Computed values

r²SCAN+rVV10 gives the (110) surface of HfTi2O6 [Pbcn] a γ_surf of 1.36 J m⁻².
r²SCAN predicts that hexagonal Zr4AlN2 (zirconium aluminum nitride) [P63/mmc, hexagonal] (remark: the magnetic order is undecided) has a magnetization M of 0.09 μB per atom.
r²SCAN gives orthorhombic Y2AgS (yttrium silver sulfide) [Cmcm, orthorhombic] a density ρ of 5.72 g cm⁻³, a formation energy ΔEcp relative to the most competing phases of 4 meV/atom, an atomization energy per atom of 4.81 eV atom⁻¹ and a Fermi-level density of states of 0.49 per eV per atom.
r²SCAN+U predicts that triclinic Ga7Ti8VF48 (gallium titanium vanadium fluoride) [P-1, triclinic] (remark: the magnetic order is undecided) has a largest atomic magnetic moment of 1.58 Bohr magnetons, a saturation magnetization of 0.14 T and a ferromagnetic stabilization energy relative to the lowest competing magnetic order of 0.0 meV per magnetic atom.
HSE06 predicts that CuCdAlTe3 [C2221] has an enthalpy of formation of -0.53 eV atom⁻¹.
r²SCAN gives the (110) surface of orthorhombic Hf2ZrN (hafnium zirconium nitride) [Cmmm, orthorhombic] a vacuum work function of 3.67 eV.
r²SCAN predicts that trigonal HeHf16 [P3m1, trigonal] (no spin) has a mean atomic volume of 21.5 A^3/atom.
r²SCAN gives monoclinic Ba3RuO6 (barium ruthenium oxide) [P21/c, monoclinic] an enthalpy of formation of -2.26 eV atom⁻¹.
r²SCAN predicts that a neutral N vacancy (VN) in monoclinic Sc3MoN4 (scandium molybdenum nitride) [P2/c, monoclinic] (N-rich) has a defect formation enthalpy ΔHf of 3.53 eV.
r²SCAN predicts that cubic LiHf3As4 (lithium hafnium arsenide) [Pm-3m, cubic] has a surface energy weighted by Wulff facet area fractions of 0.73 J m⁻², a relative area of the most exposed facet family in the Wulff construction of 78.4 %, a flatness of the equilibrium crystal shape of 1, an elongation of the Wulff polyhedron of 1 and an energy of formation of a 5 nm nanocrystal of -0.887 eV atom⁻¹.
r²SCAN predicts that cubic intermetallic TiPtZn2 [Fm-3m, cubic] (no spin) has a modulus of rigidity of 43 GPa and a Young's modulus of 119 GPa.
LDA gives orthorhombic intermetallic TaPdPt2 [Pmmn, orthorhombic] an enthalpy of formation of -0.73 eV atom⁻¹.
r²SCAN predicts that orthorhombic Ac2Al3Si (actinium aluminum silicide) [Pmm2, orthorhombic] has an adsorption energy E_ads of Cl at the r2SCAN level of -2.433 eV.
r²SCAN+rVV10, against HSE06's band edges gives Fe in an interstitial position (Fe_{i}) in trigonal GeInSe3 [P-31m, trigonal] a depth of the defect's deepest level from the nearer band edge of 0.27 eV.
optB86b-vdW predicts that trigonal La4Sn2Br3 (lanthanum tin bromide) [P-3m1, trigonal] has an enthalpy of formation of -1.32 eV atom⁻¹.
r²SCAN gives a neutral O vacancy (VO) in orthorhombic Cu3NbO4 (copper niobium oxide) [Pnma, orthorhombic] a total magnetic moment change ΔM upon vacancy formation of 0.00 Bohr magnetons.